Computed values

CoIr (space group P4/mmm); PBEsol; near-Fermi-level density of states (DOS, window half-width ≈ 0.4 eV) 1.336 states/eV per atom; degree of spin polarisation around EF -6.15 %; GH 188.8 GPa; VRH Young's modulus 473.5 GPa; maximum site-projected spin moment 0.814 μ_B; Poisson's ratio from the Hill-averaged bulk and shear moduli 0.254
germanium (Ge) (space group Ia-3); PBEsol; near-Fermi-level density of states (DOS, window half-width ≈ 0.4 eV) 0.246 states/eV per atom
TiTaSi4 (space group F222), Ga dopant on a Si site (10-fold site), on 1 of 24 sublattice sites; optB88-vdW; near-Fermi-level density of states (DOS, window half-width ≈ 0.4 eV) 0.266 states/eV per atom
W3Mo2 (space group I4/mmm), Cr dopant on a Mo site, on 1 of 10 sublattice sites; r2SCAN; near-Fermi-level density of states (DOS, window half-width ≈ 0.4 eV) 0.495 states/eV per atom
B2 CoFe; PBEsol (remark: doubtful); near-Fermi-level density of states (DOS, window half-width ≈ 0.4 eV) 0.672 states/eV per atom; degree of spin polarisation around EF -54.82 %
TiBe (space group Imma); TPSS; near-Fermi-level density of states (DOS, window half-width ≈ 0.4 eV) 0.756 states/eV per atom
Ti2NbVN4 (space group Pmmm), H dopant on a N site (next to 2 Nb and 4 Ti), 12.5% H-doped; PBEsol; near-Fermi-level density of states (DOS, window half-width ≈ 0.4 eV) 0.555 states/eV per atom
HfTaS2TeSe, free-standing 2D crystal; RPBE (remark: doubtful); near-Fermi-level density of states (DOS, window half-width ≈ 0.4 eV) 0.388 states/eV per atom
TaSnS2Se2 (space group Pm), P dopant on a S site (next to 2 Sn and 1 Ta), on 1 of 8 sublattice sites; optB88-vdW; near-Fermi-level density of states (DOS, window half-width ≈ 0.4 eV) 0.299 states/eV per atom
L12 TiRh3; r2SCAN; near-Fermi-level density of states (DOS, window half-width ≈ 0.4 eV) 0.801 states/eV per atom
Si7C3Ge4 (space group R3m), neutral missing C atom (site 2 of 3), 42-atom supercell; PBEsol (remark: doubtful); near-Fermi-level density of states (DOS, window half-width ≈ 0.4 eV) 0.258 states/eV per atom
Pd (space group Fm-3m), Pt substituting for Pd, 1 in 27; PBEsol (remark: doubtful); near-Fermi-level density of states (DOS, window half-width ≈ 0.4 eV) 1.569 states/eV per atom